RbCuBr3 in I4/mmm; HSE06; theoretical energy gap: 0.09 eV
LaRh4Cu in P-6m2; HSE06; theoretical energy gap: 0.00 eV
hexagonal Sc$_3$Ru$_3$As$_2$P in P-62m, No. 189; r²SCAN; volume-normalized absorption cross section of a small nanosphere in water (400–700 nm): 11 μm²/μm³; volume-normalized absorption cross section of a small nanosphere in water (700–1350 nm): 5.3 μm²/μm³
orthorhombic La$_2$PdSi$_3$ in Imm2, No. 44; r²SCAN; lightness in the CIE L*a*b* color space: 75; CIE a*: -2; color parameter b*: 3; CIE 1976 a,b chroma: 4